Computed values

VHf4N4 (I4/m), (110) face, 14.6 Å thick film; r²SCAN; work function: 2.84 eV
MgCuP (P-62m), (10-10) surface, 10.9 Å film; r2SCAN+rVV10; density of states within about 0.2 eV of the Fermi level: 0.091 states/eV per atom
Mo3WSe4Te4 (Cm); r2SCAN+D3(BJ); volume: 22.8 Å³/atom
AlZn7Ba2 (P-4m2); PBEsol; energy of formation: -0.17 eV/atom
Pt2Ti2GeSi (R3m), neutral Ge monovacancy (V_Ge) (site 2 of 2), 48 atoms per supercell; rev-vdW-DF2 (remark: doubtful); net spin moment of the cell: 0.224 μB; largest spin moment on one atom: 0.040 μB
Al6C3N2 (R-3m), Cr substituting for Al (next to 3 C), 1 in 18; GAM (remark: doubtful: the moment doesn't fit the electron count, so bands are partly filled on this k-mesh); net spin moment of the cell: 2.04 μB; largest spin moment on one atom: 2.007 μB
InZnPtBa (R3m); r2SCAN+SOC; energy of formation: -0.63 eV/atom
Co2Fe3Mn (Cmmm), (010) face, 17.9 Å thick film; vdW-DF-cx; net moment: 2.11 μB/atom
Hg2SiS4 (I-42m), (100) face, 8.7 Å thick film; HSE06; mean distance to the nearest neighbour: 2.201 Å; distance between the film's outermost nuclei: 8.668 Å; shortest distance between two atoms: 2.103 Å
SnPb2MgSe4 (C2/m), (010) face, 8.3 Å thick film; HSE06; calculated band gap: 1.77 eV
KCO2H (Cmcm), (100) face, 11.7 Å thick film; SCAN (remark: doubtful: it includes the strain energy of another functional's geometry); surface energy: 0.33 J/m2
RuRh5Al6 (Immm), Ga substituting for Al (next to 6 Rh and 2 Ru), 1 in 12; r²SCAN; lattice constant a: 4.209 Å; lattice constant b: 5.958 Å; lattice constant c: 12.63 Å; mean distance from the doped site to its 8 nearest neighbours: 2.585 Å; change in volume per atom: 0.175 %
A15 CoV3, Bi incorporated on the vanadium sublattice (Bi_V), substituted fraction x = 1/24; PBEsol; substitution energy: 2.16 eV
InAgGeS4 (I-4), Zn incorporated on the In sublattice (Zn_In), substituted fraction x = 1/5; r2SCAN+D3(BJ); calculated widest gap near the Fermi level: 2.062 eV; calculated gap between filled and empty levels: 0.000 eV
SnSi8C (P1), neutral Si vacancy (site 7 of 8), 30-atom cell; r²SCAN; calculated gap between filled and empty levels: 0.000 eV
W3VS6Se2 (Imm2), neutral Se-on-W antisite (next to 6 S), 24-atom cell, from the pure elements; LDA (remark: doubtful: it includes the strain energy of another functional's geometry); defect formation energy: 5.10 eV
Al12NiRu (Amm2), neutral H interstitial (H_i), 28 atoms per supercell, pure elements as reference; LDA (remark: doubtful: it includes the strain energy of another functional's geometry); defect formation energy: 0.42 eV
MgCu2SnSe4 (P-42m), S substituting for Se, 1 in 16; LDA (remark: doubtful: it includes the strain energy of another functional's geometry); substitution energy: -0.42 eV
HfSc2MgO6 (R3); HSE06; calculated widest gap near the Fermi level: 6.372 eV; calculated gap between filled and empty levels: 6.372 eV
Ba2SiO2S2 (P21/m), (010) face, 15.1 Å thick film; r2SCAN+D4 (remark: doubtful: the cell isn't fully relaxed); ionization energy: 5.66 eV
Ta3W3Mo (Cm), neutral Ta vacancy (site 3 of 3), 28-atom cell; HSE12s; density of states within about 0.4 eV of the Fermi level: 0.601 states/eV per atom
AuPdNiTa (F222); HSE06; calculated band gap: 0.00 eV
LaTeSe2O (P4/nmm), (100) face, 4.1 Å thick film; r²SCAN; mean distance to the nearest neighbour: 2.427 Å; distance between the film's outermost nuclei: 4.769 Å; shortest distance between two atoms: 2.274 Å
CaTl2I4 (C2/m), (100) surface, 19.6 Å film; optB88-vdW (remark: doubtful: the cells may differ in a second way, such as a distortion that only some of them made, so their differences needn't come from the stated change); electron affinity: 3.15 eV
FeV3Nb2 (P63/mmc); PET-OMat-S (machine-learned potential); energy of formation: -0.14 eV/atom
Ca6Al2O (C2/m), neutral O interstitial, 36-atom cell; BEEF-vdW; density of states within about 0.4 eV of the Fermi level: 0.665 states/eV per atom
Zn2Rh3Mo (P4/mmm), (101) face, 8.2 Å thick film; r²SCAN; mean distance to the nearest neighbour: 2.552 Å; distance between the film's outermost nuclei: 7.417 Å; shortest distance between two atoms: 2.521 Å
TcAg2I6 (R-3), neutral Li interstitial (Li_i), 36 atoms per supercell, pure elements as reference; HSE06 (remark: doubtful: it includes the strain energy of another functional's geometry); defect formation energy: -2.56 eV
CuSrGe (P-6m2), (11-20) face, 8.3 Å thick film; r2SCAN+D3(BJ)+SOC; calculated band gap: 0.00 eV
Ga5InTe3Se3, neutral Se monovacancy (V_Se) (site 1 of 3) in a sheet, 36 atoms per supercell; PBEsol (remark: doubtful); electron affinity: 3.66 eV
CuCoTi2 (Fm-3m), Ni incorporated on the Cu sublattice (Ni_Cu), substituted fraction x = 1/8; PBEsol; substitution energy: -0.67 eV
Ni3CuRhTa (R3m); MACE-MPA-0 (machine-learned potential); bulk modulus: 226 GPa